PBEsol run on tetragonal CoHfSi₂W (#119), biaxially strained by +3% in the (001) plane finished: density of states within about 0.2 eV of the Fermi energy = 1.006 states/eV per atom, degree of spin polarisation around EF = -28.42 %, maximum site-projected spin moment = 0.438 Bohr magnetons, E_strained − E_unstrained = 15.24 meV atom⁻¹, mean in-plane stress σ∥ (positive = tensile) = 4.861 GPa
PBE run on CoSb2Se4, sheet finished: density of states within about 0.2 eV of the Fermi energy = 0.394 states/eV per atom, maximum site-projected spin moment = 0.904 Bohr magnetons
vdW-DF run on hexagonal ReS₂Se₂Ti (#187), biaxially strained by -2.25% in the (0001) plane finished: density of states within about 0.2 eV of the Fermi energy = 0.831 states/eV per atom, degree of spin polarisation around EF = 21.72 %
LAK run on Pd2SeTe (P-6m2), +2% biaxial strain in the (11-20) plane finished: density of states within about 0.2 eV of the Fermi energy = 0.499 states/eV per atom
PBE run on AsNbSe4, sheet, on the lattice of AsNbS4 finished: density of states within about 0.2 eV of the Fermi energy = 0.291 states/eV per atom
PBEsol run on TaNbAsP (Imm2), +0.75% biaxial strain in the (001) plane (remark: doubtful: the average over energy may be far from the value at the Fermi level itself, and can even change the other way) finished: density of states within about 0.2 eV of the Fermi energy = 0.169 states/eV per atom
rev-vdW-DF2 run on monoclinic NbTa₂Te₆ (#8), +1.5% (100) biaxial strain, out-of-plane dimension fixed finished: density of states within about 0.2 eV of the Fermi energy = 0.396 states/eV per atom
SCAN run on trigonal titanium disulfide (#164), ε_[112̄0] = +2.25%, uniaxial (remark: doubtful) finished: density of states within about 0.2 eV of the Fermi energy = 0.086 states/eV per atom
PBE run on tetragonal Al₂CuNi (#123), biaxially strained by +1% in the (001) plane finished: density of states within about 0.2 eV of the Fermi energy = 0.252 states/eV per atom, E_strained − E_unstrained = 1.213 meV atom⁻¹, mean in-plane stress σ∥ (positive = tensile) = 1.375 GPa
MS2 run on orthorhombic AuH₄Sc (#65) finished: density of states within about 0.2 eV of the Fermi energy = 0.109 states/eV per atom
WC run on WB4 (Immm) finished: density of states within about 0.2 eV of the Fermi energy = 0.082 states/eV per atom
LAK run on hexagonal MoN₂Ti (#194) finished: density of states within about 0.2 eV of the Fermi energy = 0.599 states/eV per atom